Simulation summary

compound, symmetry, case, measured, theory, result
chalcopyrite beryllium silicon nitride, "I4̄2d, #122", under uniaxial strain of +1.6% in the [001] direction, "unstrained BeSiN2 (wurtzite, P63mc): density = 3.24 g/cm³ (X-ray density)", PBEsol, lattice constant a 4.032 angstrom; c 8.260 angstrom; crystal density 3.220 g/cm³; ⟨dNN⟩ 1.756 angstrom; shortest Be–neighbor distance in the first coordination shell 1.769 angstrom; maximum first-shell bond length around beryllium 1.769 angstrom
caesium silver antimony chloride, "P4/mmm, #123", at 6 GPa, -, PBE, lattice constant a 5.130 angstrom; c 10.34 angstrom; crystal density 4.323 g/cm³; ⟨dNN⟩ 2.734 angstrom